Cd₄Te₃Se in P4̄3m, no. 215 by PBE -> computed widest gap near the Fermi level 0.616 eV, computed gap between filled and empty levels 0.616 eV